Simulation summary

HSE06 run on zinc-blende gallium arsenide, Ga monovacancy paired with an interstitial Li atom (V_Ga–Li_i) (remark: the atom fills the vacancy; v_Ga can rearrange into a lower defect) finished: E_b ((V_Ga-Li_i)[−2] formed from V_Ga[−3] + Li_i[+1], positive if bound) = 2.29 eV
r2SCAN run on Bi2 Cu2 O2 Se1 Te1 [P4mm], (102) surface, O-terminated, with Cu and Te beneath finished: E_vac − E_F = 4.0 eV